formula & space group & system & theory & remark & formation energy [eV] \\
\hline
P4Te3 & #166 & neutral missing P atom (6-fold site), Te-rich limit, 28-atom supercell & PBE+D3(BJ) & - & -0.1 \\
WGe2 (tungsten digermanide) & #139 & neutral missing Ge atom, W-rich limit, 48-atom supercell & PET-MAD-S 1.6 (machine-learned potential) & - & 0.9 \\
Mo2CrN3 & #187 & neutral missing Mo atom, 24-atom supercell, elemental reference states & LDA & doubtful: it includes the strain energy of another functional's geometry & 1.1 \\
cristobalite-type boron arsenate & - & neutral missing B atom, 30-atom supercell, elemental reference states & MACE-MPA-0+D3(BJ) (machine-learned potential) & - & 10.4 \\